Computed values

Formula	Space group	Functional	ΔE_mix vs. P-1 ScGaNb2O8 and P-1 AlGaNb2O8 [meV/atom]
ScAlGa2Nb4O16	P1, no. 1	r2SCAN	6.008